LAK on r2SCAN geometries gives a Zn atom (bonded to 4 O; to 5 O without the defect; 3.72 Å from the defect) at interstitial H (charge -1; as a hydroxyl; nearest metals Ga at 2.4 Å, Zn at 2.5 Å, In at 3.1 Å, Ga at 3.4 Å and Zn at 3.6 Å) in InGaZnO4 (amorphous, low density, 5.53 g/cm³) (remark: such values missed their lab check; a learned potential made the glass; metals trap two of the electrons, and in HSE06 such forms are almost never as stable as charge +1; includes a lasting rearrangement of the glass; the sign means little, as η is near 1) a ⁶⁷Zn NMR quadrupolar coupling parameter C_Q of -21.1 MHz.